With DFT (LDA), we obtain for Cu2FeGeSe4 (Pmn2_1) (remark: not the ground state) a magnetization M of 0.49 Bohr magnetons per atom.
Calculations on Bi2Sb2STe5 (R3m) with HSE06+D3 yield a calculated minimum direct band gap of 0.764 eV.
Calculations on CuWS4 (P2/c) (P = 4 GPa) with DFT (r2SCAN) yield a calculated band gap of 0.00 eV.
Calculations on BaSrCa4P2Sb2 (I4mm) with DFT (PBEsol) yield a formation enthalpy of -1.01 eV atom⁻¹.
With TM, we obtain for Au3AlSbP (P21/m) (remark: doubtful: it includes the strain energy of another functional's geometry) a formation enthalpy of 0.01 eV atom⁻¹.
Calculations on Si5Ge4Sn (Imm2) (-1.2% uniaxial strain parallel to [001]) with DFT (PBEsol) yield a volume of 22.2 Å³ per atom.
With evGW@r2SCAN, we obtain for Li2NaTaSe2S2 (Fmm2) a calculated band gap of 4.64 eV.
With DFT (PBEsol), we obtain for Ba2GaSbO6 (Fm-3m) a bulk modulus B0 of 154 GPa.